First-principles data

monoclinic YPd2In2 (P21/m) by r²SCAN => volume 21.3 Å³ per atom
monoclinic La4N2Te3 (C2/m) by r²SCAN+rVV10 => volume 28.7 Å³ per atom
hexagonal Sc3Ni2PdGa3 (P-62m) by r²SCAN => volume 16.0 Å³ per atom
Ni2ZnGa2 (P4/mbm) by r²SCAN => volume 12.9 Å³ per atom
tetragonal La2IrCu (P4/mmm) by r²SCAN => volume 23.8 Å³ per atom
orthorhombic ScFe5Ga7 (Imm2) by r²SCAN => volume 14.2 Å³ per atom
hexagonal Y3Mg3RhZn2 (P-62m) by r²SCAN => volume 22.2 Å³ per atom
tetragonal Y2MnPd9 (P4/mmm) by r²SCAN => volume 16.4 Å³ per atom